crystal & space group & case & functional & electron work function [eV] \\
\hline
Ir5Cr & No. 189 & (10-10) facet, t_film = 16.2 Å & r²SCAN-L & 4.99 \\
Mn2La2CGe2 & No. 12 & (0 1 0) facet, t_film = 4.1 Å & DFT-PBEsol & 3.30 \\